[r2SCAN+rVV10] R-stacked bilayer MoS₂ sliding from the AbA BcB to the AbA CaC configuration, biaxially strained by -4%, stacking written from the bottom layer up, anion sites capitalized (remark: not checked against measurements): line energy of a shear domain wall in the Frenkel-Kontorova model = 0.977 eV/nm, tensile domain wall energy (Frenkel-Kontorova model) = 1.575 eV/nm, tensile domain wall width (Frenkel-Kontorova model) = 7.81 nm
[r2SCAN meta-GGA] interstitial hydrogen at the commensurate Ti(0001)/RuAl(110) interface, 1.26 nm² of interface per solute atom, supercell with 10:18 surface cells, rotation angle 5.3°, in-plane strains in Ti of -2.2% and -4.2% (remark: this method missed its lab check; an idealized interface, with no sites tried inside the Ti; the conductor would break within itself first): Δ(2γ_int) per solute atom in the Rice-Wang model, solute on the Ti fracture surface (negative = embrittling) = -0.71 eV, change in ideal work of separation per area, solute remaining on the Ti surface = -0.09 J/m²
[PBE0-D3(BJ)/SMD//B3LYP-D4] the aqueous cleavage of the Si-Si bond of SiH2(OH)-SiH3 (a cluster model of silicon) by F⁻, 3 further explicit waters, etchant at 1 mol/L, associative path (remark: this method missed its lab check): ΔG‡ at 25 °C (maximum rise in G from the reactants or any prior minimum) = 52.6 kJ mol⁻¹, log10 of the Eyring rate constant per bond (s⁻¹) at 25 °C and 1 M etchant = 3.6
[rev-vdW-DF2] CN adsorbed on Ni(111), slab cell with a surface area of 0.85 nm² (remark: not checked against measurements): adlayer energy of formation normalized per adsorbate, 1.2 adsorbates per nm², reference gases CH₄, NH₃ and H₂ = 2.12 eV, adlayer energy of formation normalized per adsorbate, 2.4 adsorbates per nm², reference gases CH₄, NH₃ and H₂ = 2.14 eV, adlayer energy of formation normalized per adsorbate, 3.5 adsorbates per nm², reference gases CH₄, NH₃ and H₂ = 2.16 eV, adlayer energy of formation normalized per adsorbate, 4.7 adsorbates per nm², reference gases CH₄, NH₃ and H₂ = 2.20 eV, adlayer energy of formation normalized per adsorbate, 11.8 adsorbates per nm², reference gases CH₄, NH₃ and H₂ = 3.05 eV
[rev-vdW-DF2] parallel-stacked bilayer WSi₂N₄ (AbBcBbA BcCaCcB), site letters run upward, cations lowercase and anions uppercase, doped between two symmetric gate electrodes, Fermi statistics at 300 K, nuclei fixed (remark: not checked against measurements): share of the conduction electrons in layer 1 from the bottom at n_2D = 0.3×10¹³ cm⁻² = 0.05, share of the conduction electrons in layer 2 from the bottom at n_2D = 0.3×10¹³ cm⁻² = 0.95, share of the conduction electrons in layer 1 from the bottom at n_2D = 1×10¹³ cm⁻² = 0.26, share of the conduction electrons in layer 2 from the bottom at n_2D = 1×10¹³ cm⁻² = 0.74, share of the conduction electrons in layer 1 from the bottom at n_2D = 3×10¹³ cm⁻² = 0.40, share of the conduction electrons in layer 2 from the bottom at n_2D = 3×10¹³ cm⁻² = 0.60
[LAK on r2SCAN geometries] amorphous In-Ga-Zn oxide (In:Ga:Zn = 1:3:6), Zn atom (neighbours O at 1.93, 2.04 and 2.08 Å; H at 1.82 Å; nearest metal Zn at 2.84 Å; 1.69 Å from the defect) at an O vacancy holding one H (charge 0; as H on metal; the missing O was bonded to 1 In, 1 Ga and 2 Zn; nearest metals Zn at 1.7 Å, Zn at 1.9 Å, Ga at 2.2 Å, In at 2.3 Å and Zn at 2.8 Å) (remark: not checked against measurements; a learned potential made the glass; it may ionize in a larger cell; the isotropic part lacks core polarization; this form is never the stable one in HSE06): isotropic ⁶⁷Zn hyperfine coupling constant = 141 MHz, ⁶⁷Zn HFC tensor principal value of least magnitude = 132 MHz, intermediate-magnitude principal component of the zinc-67 hyperfine interaction = 137 MHz, zinc-67 principal hyperfine parameter A of largest magnitude = 153 MHz
[r2SCAN-D4//ωB97X-D3(BJ)] dissociative electron ionisation of an isolated Mo(C₂H₄)(CO)₄ molecule into Mo(C₂H₄)(CO)₃⁺, neutral CO and 2 outgoing electrons (remark: not checked against measurements): thermochemical onset at 0 K = 9.47 eV
[rev-vdW-DF2] pristine Cu(100), ordered monolayer of the thiol C11H24OS (R-SH → RS* + ½ H2, R = 11-hydroxyundecyl), 4.51 molecules/nm², 2 per cell (remark: not checked against measurements): work function of the bare surface = 4.81 eV
[DFT (PBEsol)] Ni2Si [Pnma], Si on Ni's site paired with one Ni vacancy (remark: the same calculation in r2SCAN missed its lab check on diffusion in compounds): migration barrier along c = 1.52 eV, defect formation energy plus migration barrier along the c axis, stoichiometric crystal at 300 °C = 4.47 eV, E_m (∥ c) from the lowest metastable minimum on the path = 1.41 eV
[r2SCAN with HSE06 band edges] diamond-cubic germanium, Cl_Ge defect, best-case growth conditions for incorporation, μ_Cl = -1.37 eV and μ_Ge = 0 eV with the elemental standard states as zero (remark: an unsure finite-size correction; not converged with the cell's size; not checked against measurements): charge-state -1 formation energy (E_F at the VB maximum) = 4.01 eV
[ωB97M-V//ωB97X-D3(BJ)] gas-phase dissociative electron attachment e⁻ + YMe3 → YMe2⁻ + CH3 (remark: not checked against measurements): thermochemical onset at 0 K = 1.98 eV
[r2SCAN meta-GGA] InGaZnO₄ (amorphous, quench rate = 3 K/ps), Ga atom (bonded to 4 O; 3.48 Å from the defect) at an O vacancy holding one H (charge -1; as H on metal; the missing O was bonded to 3 Ga; nearest metals Ga at 1.9 Å, Ga at 2.4 Å, Ga at 2.5 Å, Ga at 2.7 Å and Zn at 3.4 Å) (remark: not checked against measurements; a learned potential made the glass; it may ionize in a larger cell; metals trap two of the electrons, and in HSE06 such forms are almost never as stable as charge +1; without the cell's charged background, about 0.2 eV higher per unit of positive charge; with the core hole its sign may differ): ΔE_B(Ga 1s, initial state) with respect to the pristine-film Ga average = 0.19 eV, initial-state gallium 1s core-electron binding energy minus that of the same atom without the defect = 0.08 eV
[r2SCAN + Landauer transport] Mn substituting for Al at the (211) twin boundary in θ-CuAl2, 1.36 solute atoms per nm² (remark: this method missed its lab check on pure metals' clean boundaries; may include another fault beside the boundary; what a magnetic solute adds depends strongly on the functional; may not be converged): spin-up areal resistance = 2.10 fΩ m², specific resistance of the spin-down channel = 1.99 fΩ m²
[CCSD(T)//PBE0-D3(BJ)] gas-phase reaction Rh(Me-amd)(C2H4)2 + H2 → RhH(C2H4)2 + HMe-amd, Me-amd: N,N'-dimethylacetamidinato (remark: not checked against measurements; the saddle lies below the separated products; oxidative addition wasn't searched): one-step activation enthalpy at 298 K relative to the separated reactants = 72.6 kJ mol⁻¹
[r2SCAN+rVV10] titanium cluster (n = 6) on a bare alpha-phase Al₂O₃(0001) substrate, most stable horizontal arrangement (remark: the flat form isn't level): shortest intracluster Ti–Ti distance = 2.52 Å, closest contact with a surface O atom = 2.08 Å, net Bader charge of the cluster = 4.71 e, Σm_Hirshfeld over the cluster atoms (spin only) = 2.1 μ_B, E_adh, frozen free-cluster reference (positive = bound) = 15.62 eV
[r2SCAN on r2SCAN+rVV10 geometries] pristine Ru(0001), surface Ru atom (bonded to H and 9 Ru; level with the adsorbate-free surface's top heavy atom; one of 2 alike) beside intact adsorbed SiMe3(NHSiMe3), adsorbed at an areal density of 0.99/nm² (remark: at best metastable, as a reacted form is lower): Q_Bader of Ru (ground state) = 0.00 e, Bader charge on Ru in the core-hole state, including the charge of the hole = -0.27 e